Simulation summary

Ca4ReN5 in I4 by HSE06 hybrid DFT -> theoretical direct band gap 2.57 eV, theoretical SOC-corrected band gap 2.36 eV, theoretical SOC-corrected minimum direct gap 2.50 eV
Bi2Sn3AgCa3 in P-62m, No. 189 by r2SCAN+rVV10 -> ρλ product along the least favorable axis 23.5 ×10⁻¹⁶ Ω m²
ordered NaI0.25Cl0.75 in P2/c, No. 13 by r2SCAN+rVV10 -> number of 5p electrons per iodine atom in filled states 5.7, normalized first moment of the occupied I 5p projected density of states about the VBM -0.80 eV, number of 3p electrons per chlorine atom in filled states 5.8, normalized first moment of the occupied Cl 3p projected density of states about the VBM -2.03 eV
Cu3CaBa2O6 in P4/mmm, No. 123 by r2SCAN meta-GGA -> magnetization M 0.00 μB per atom
Ti4ZnC2Bi in P-6m2 by r2SCAN meta-GGA -> intraband plasma frequency 3.80 eV, Fermi velocity vF (rms) 3.89 ×10⁵ m/s, ρλ 14.6 ×10⁻¹⁶ Ω m², lowest free-carrier plasma energy 1.91 eV, ħω_p (max) 4.45 eV, product of resistivity and electron mean free path along the most favourable axis 11.1 ×10⁻¹⁶ Ω m²
Sc3Y5 in Cmmm, No. 65 by r2SCAN meta-GGA -> formation enthalpy 0.09 eV atom⁻¹
Cu4RhLa in Cmmm, No. 65 by r2SCAN meta-GGA -> bandwidth of hyperbolic dispersion 0.00 eV, mean ε2 over 800–2500 nm (interband only, no Drude term) 37
HfMnSrN3 in P2_1/m, No. 11 by r2SCAN meta-GGA -> number of 3d electrons per manganese atom in filled states 5.3, normalized first moment of the occupied Mn 3d projected density of states about the VBM -3.48 eV, number of 5d electrons per hafnium atom in filled states 2.0, normalized first moment of the occupied Hf 5d projected density of states about the VBM -3.85 eV, number of 2p electrons per nitrogen atom in filled states 4.3, normalized first moment of the occupied N 2p projected density of states about the VBM -3.74 eV